First-principles data

Al1 Ga1 In3 P5 (#160) was studied in GFN1-xTB (tight binding), where its C$_{44}$ equals 25.95 GPa, its VRH Poisson's ratio equals 0.316 and its empirically predicted hardness H$_{V}$ equals 4.398 GPa.